First-principles data

Sr-Ca-Pt compound SrCa$_{3}$Pt in Pm-3m, cubic; PBEsol; Drude plasma energy (mean over directions): 3.361 eV; resistivity times mean free path, ρλ (mean over directions): 22.00 10⁻¹⁶ Ω m²; Poisson's ratio (Hill average): 0.268; longitudinal speed of sound in a polycrystal: 3.740 km/s; transverse speed of sound in a polycrystal: 2.106 km/s; elastic Debye temperature: 211.3 K
Lu$_{3}$InS (lutetium indium sulfide) in Pm-3m, cubic; PBEsol; Drude plasma energy (mean over directions): 3.358 eV; resistivity times mean free path, ρλ (mean over directions): 22.18 10⁻¹⁶ Ω m²; Poisson's ratio (Hill average): 0.266; longitudinal speed of sound in a polycrystal: 3.847 km/s; transverse speed of sound in a polycrystal: 2.171 km/s; elastic Debye temperature: 248.7 K
MgRh$_{3}$B (magnesium rhodium boride) in Pm-3m, cubic; PBEsol; Drude plasma energy (mean over directions): 4.499 eV; resistivity times mean free path, ρλ (mean over directions): 9.841 10⁻¹⁶ Ω m²; Poisson's ratio (Hill average): 0.270; longitudinal speed of sound in a polycrystal: 6.320 km/s; transverse speed of sound in a polycrystal: 3.546 km/s; elastic Debye temperature: 495.4 K
Zr-Rh-Ga compound ZrRh$_{2}$Ga in I4/mmm, tetragonal; PBEsol (remark: doubtful); Drude plasma energy (mean over directions): 4.760 eV; Drude plasma energy (in the basal plane): 1.881 eV; resistivity times mean free path, ρλ (in the basal plane): 87.58 10⁻¹⁶ Ω m²
Li-Ir-Cu compound Li$_{4}$IrCu in I422, tetragonal; PBEsol; Drude plasma energy (mean over directions): 3.761 eV; Drude plasma energy (in the basal plane): 2.870 eV; Drude plasma energy (along c): 5.094 eV; resistivity times mean free path, ρλ (mean over directions): 22.24 10⁻¹⁶ Ω m²; resistivity times mean free path, ρλ (in the basal plane): 31.26 10⁻¹⁶ Ω m²; resistivity times mean free path, ρλ (along c): 14.11 10⁻¹⁶ Ω m²
In2GaAs2Sb in P-3m1, +2.25% shear strain between [0001] and [1-100]; PBEsol (remark: doubtful: differences from other cells or methods may come from unequal k-meshes, smearings or other settings); Drude plasma energy (mean over directions): 6.162 eV; resistivity times mean free path, ρλ (mean over directions): 12.70 10⁻¹⁶ Ω m²
Sr4Zn in Pm-3m; r²SCAN; Drude plasma energy (mean over directions): 2.999 eV; resistivity times mean free path, ρλ (mean over directions): 19.05 10⁻¹⁶ Ω m²
SnCuGe (tin copper germanide) in F-43m, cubic; r²SCAN; Drude plasma energy (mean over directions): 8.855 eV; resistivity times mean free path, ρλ (mean over directions): 7.964 10⁻¹⁶ Ω m²
ScZr$_{3}$O (scandium zirconium oxide) in Pm-3m, cubic; PBEsol; Drude plasma energy (mean over directions): 4.437 eV; resistivity times mean free path, ρλ (mean over directions): 9.394 10⁻¹⁶ Ω m²; Poisson's ratio (Hill average): 0.280; longitudinal speed of sound in a polycrystal: 5.895 km/s; transverse speed of sound in a polycrystal: 3.259 km/s; elastic Debye temperature: 411.3 K
In3TeSeS in #156; r²SCAN; Drude plasma energy (mean over directions): 3.649 eV; Drude plasma energy (in the basal plane): 3.479 eV; Drude plasma energy (along c): 3.968 eV; resistivity times mean free path, ρλ (mean over directions): 24.59 10⁻¹⁶ Ω m²; resistivity times mean free path, ρλ (in the basal plane): 26.83 10⁻¹⁶ Ω m²; resistivity times mean free path, ρλ (along c): 21.08 10⁻¹⁶ Ω m²
Sr-Cd compound Sr$_{4}$Cd in Pm-3m, cubic; PBEsol; Drude plasma energy (mean over directions): 2.531 eV; resistivity times mean free path, ρλ (mean over directions): 22.51 10⁻¹⁶ Ω m²; Poisson's ratio (Hill average): 0.372; longitudinal speed of sound in a polycrystal: 2.640 km/s; transverse speed of sound in a polycrystal: 1.192 km/s; elastic Debye temperature: 108.1 K
Ti-Ru compound Ti$_{2}$Ru in Cmcm, orthorhombic; r²SCAN (remark: doubtful); Drude plasma energy (mean over directions): 3.974 eV
Hf$_{2}$TaC$_{2}$ (hafnium tantalum carbide) in R-3m, rhombohedral; PBEsol; Drude plasma energy (mean over directions): 3.671 eV; Drude plasma energy (in the basal plane): 3.606 eV; Drude plasma energy (along c): 3.797 eV; resistivity times mean free path, ρλ (mean over directions): 12.74 10⁻¹⁶ Ω m²; resistivity times mean free path, ρλ (in the basal plane): 12.28 10⁻¹⁶ Ω m²; resistivity times mean free path, ρλ (along c): 13.77 10⁻¹⁶ Ω m²
LaInO in P4/nmm; PBEsol; Drude plasma energy (mean over directions): 4.261 eV; Drude plasma energy (in the basal plane): 5.100 eV; Drude plasma energy (along c): 1.560 eV; resistivity times mean free path, ρλ (mean over directions): 17.32 10⁻¹⁶ Ω m²; resistivity times mean free path, ρλ (in the basal plane): 12.46 10⁻¹⁶ Ω m²; resistivity times mean free path, ρλ (along c): 78.62 10⁻¹⁶ Ω m²
Au-Ag-Cu-Sn compound Au$_{2}$AgCu$_{2}$Sn in P-4m2, tetragonal; PBEsol; Drude plasma energy (mean over directions): 5.824 eV; Drude plasma energy (in the basal plane): 5.805 eV; Drude plasma energy (along c): 5.860 eV; resistivity times mean free path, ρλ (mean over directions): 13.08 10⁻¹⁶ Ω m²; resistivity times mean free path, ρλ (in the basal plane): 12.79 10⁻¹⁶ Ω m²; resistivity times mean free path, ρλ (along c): 13.70 10⁻¹⁶ Ω m²
In$_{2}$GaTe$_{2}$Se in P-3m1, trigonal, -1.5% equibiaxial strain in (11-20); r²SCAN; Drude plasma energy (mean over directions): 5.894 eV; resistivity times mean free path, ρλ (mean over directions): 13.46 10⁻¹⁶ Ω m²; energy relative to the unstrained cell: 2.914 meV/atom; mean in-plane stress, positive in tension: -1.228 GPa
AgLaSn in I4/mmm; PBEsol; Drude plasma energy (mean over directions): 2.910 eV; Drude plasma energy (in the basal plane): 2.666 eV; Drude plasma energy (along c): 3.346 eV; resistivity times mean free path, ρλ (mean over directions): 17.73 10⁻¹⁶ Ω m²; resistivity times mean free path, ρλ (in the basal plane): 21.82 10⁻¹⁶ Ω m²; resistivity times mean free path, ρλ (along c): 12.90 10⁻¹⁶ Ω m²
HfPtSi in P63mc; r²SCAN (remark: doubtful); Drude plasma energy (mean over directions): 2.164 eV; Drude plasma energy (along c): 1.644 eV; resistivity times mean free path, ρλ (along c): 51.74 10⁻¹⁶ Ω m²
Ta-Rh-Ga compound TaRh$_{2}$Ga in I4/mmm, tetragonal, at the lattice parameters of HfRh$_{2}$Ga; PBEsol (remark: doubtful); Drude plasma energy (mean over directions): 3.493 eV; Drude plasma energy (in the basal plane): 2.718 eV; resistivity times mean free path, ρλ (in the basal plane): 20.05 10⁻¹⁶ Ω m²
Sr$_{2}$PtAgN (strontium platinum silver nitride) in P4/mmm, tetragonal; PBEsol (remark: doubtful); Drude plasma energy (mean over directions): 4.207 eV; Drude plasma energy (along c): 5.453 eV
AgPtPd2 in P4/mmm, on the lattice of MgPtPd2; PBEsol; Drude plasma energy (mean over directions): 6.627 eV; Drude plasma energy (in the basal plane): 6.466 eV; Drude plasma energy (along c): 6.938 eV; resistivity times mean free path, ρλ (mean over directions): 6.458 10⁻¹⁶ Ω m²; resistivity times mean free path, ρλ (in the basal plane): 6.753 10⁻¹⁶ Ω m²; resistivity times mean free path, ρλ (along c): 5.940 10⁻¹⁶ Ω m²
Mg2Pt in I4/mcm; r²SCAN; Drude plasma energy (mean over directions): 4.420 eV; Drude plasma energy (in the basal plane): 4.788 eV; Drude plasma energy (along c): 3.574 eV; resistivity times mean free path, ρλ (mean over directions): 19.68 10⁻¹⁶ Ω m²; resistivity times mean free path, ρλ (in the basal plane): 16.92 10⁻¹⁶ Ω m²; resistivity times mean free path, ρλ (along c): 29.23 10⁻¹⁶ Ω m²
Rb-Sr-Mg compound RbSrMg$_{4}$ in F-43m, cubic; r²SCAN; Drude plasma energy (mean over directions): 4.150 eV; resistivity times mean free path, ρλ (mean over directions): 16.32 10⁻¹⁶ Ω m²
Sr$_{3}$MgN (strontium magnesium nitride) in Pm-3m, cubic; SOGGA; Drude plasma energy (mean over directions): 3.027 eV; resistivity times mean free path, ρλ (mean over directions): 21.09 10⁻¹⁶ Ω m²; Poisson's ratio (Hill average): 0.229; longitudinal speed of sound in a polycrystal: 4.465 km/s; transverse speed of sound in a polycrystal: 2.648 km/s; elastic Debye temperature: 281.9 K
Ti$_{3}$MoN$_{2}$ (titanium molybdenum nitride) in Imm2, orthorhombic; r²SCAN; Drude plasma energy (mean over directions): 2.955 eV; resistivity times mean free path, ρλ (mean over directions): 15.51 10⁻¹⁶ Ω m²
VWCN in P3m1, trigonal, +1.6% uniaxial deformation along [11-20]; r²SCAN (remark: doubtful: the differences between the cells may be largely numerical noise or rounding); Drude plasma energy (mean over directions): 1.983 eV; resistivity times mean free path, ρλ (mean over directions): 40.10 10⁻¹⁶ Ω m²
AuIn$_{2}$Sn$_{2}$Sb (gold indium tin antimonide) in R-3m, rhombohedral; r²SCAN; Drude plasma energy (mean over directions): 7.393 eV; Drude plasma energy (in the basal plane): 7.862 eV; Drude plasma energy (along c): 6.353 eV; resistivity times mean free path, ρλ (mean over directions): 10.42 10⁻¹⁶ Ω m²; resistivity times mean free path, ρλ (in the basal plane): 9.642 10⁻¹⁶ Ω m²; resistivity times mean free path, ρλ (along c): 12.43 10⁻¹⁶ Ω m²
Ag-La-Y compound AgLaY in Cmcm, orthorhombic, at the lattice parameters of MgLaY; r²SCAN (remark: doubtful); Drude plasma energy (mean over directions): 2.864 eV; resistivity times mean free path, ρλ (mean over directions): 17.84 10⁻¹⁶ Ω m²
Hf-V-W compound HfV$_{4}$W in F-43m, cubic; PBEsol; Drude plasma energy (mean over directions): 2.983 eV; resistivity times mean free path, ρλ (mean over directions): 8.674 10⁻¹⁶ Ω m²; Poisson's ratio (Hill average): 0.421; longitudinal speed of sound in a polycrystal: 4.822 km/s; transverse speed of sound in a polycrystal: 1.780 km/s; elastic Debye temperature: 245.7 K
AlNiCu in Imma; PBEsol (remark: doubtful: two programs disagree under PBEsol); Drude plasma energy (mean over directions): 4.494 eV
TiAl$_{2}$Si (titanium aluminum silicide) in I-4m2, tetragonal, at the lattice parameters of ZrAl$_{2}$Si; r²SCAN (remark: doubtful); Drude plasma energy (mean over directions): 2.000 eV; Drude plasma energy (along c): 1.597 eV; resistivity times mean free path, ρλ (mean over directions): 40.74 10⁻¹⁶ Ω m²; resistivity times mean free path, ρλ (along c): 54.95 10⁻¹⁶ Ω m²
Pd-Cu-In compound PdCuIn$_{4}$ in I422, tetragonal; r²SCAN; Drude plasma energy (mean over directions): 7.537 eV; Drude plasma energy (in the basal plane): 7.662 eV; Drude plasma energy (along c): 7.279 eV; resistivity times mean free path, ρλ (mean over directions): 9.741 10⁻¹⁶ Ω m²; resistivity times mean free path, ρλ (in the basal plane): 9.653 10⁻¹⁶ Ω m²; resistivity times mean free path, ρλ (along c): 9.921 10⁻¹⁶ Ω m²